First-principles data

When the Sc-Pt compound ScPt (Cmcm) is calculated with r2SCAN, the ⟨V_Bader⟩(Sc) is 10.2 Å^3 and the ⟨V_Bader⟩(Pt) is 26.0 Å^3.

When rubidium lithium hafnium sulfide (RbLiHfS3) (Cmcm) is calculated with r2SCAN, the cohesive energy including spin-orbit coupling is 4.58 eV atom⁻¹.

We ran r2SCAN on the Mg-Pd-Ag compound Mg4Pd2Ag (R-3m) and found that its density of states at the Fermi level is 0.36 per eV per atom.

When TeSe2O6 (R3) is calculated with r²SCAN+rVV10, the theoretical density is 4.58 g/cc.

When SrB4S7 (Pmn2_1) is calculated with r2SCAN, the strontium electric field gradient (Vzz) is 1.52 ×10²¹ V/m², the asymmetry parameter of the electric field gradient at Sr is 0.17, the magnitude of the Sr quadrupole coupling constant is 11.2 MHz and the highest Sr NQR frequency is 1.87 MHz.

We ran r2SCAN on the V-Au compound V7Au (I4/mmm) and found that its incompressibility is 176 GPa.

When ThSe2Cl2 (C2/m) is calculated with r²SCAN+rVV10, the electron effective mass along [10−1] is 0.17 mₑ, the effective mass of electrons at an angle of 2° to [101] is 2.5 mₑ and the me*[010] is 25 mₑ.

When thallium technetium fluoride (TlTcF6) (R-3m) is calculated with r2SCAN, the energy above the ground-state hull is 0.0 meV/atom, the E_coh is 4.00 eV atom⁻¹, the theoretical density is 5.40 g/cc and the heat of formation with spin-orbit effects included is -2.272 eV atom⁻¹.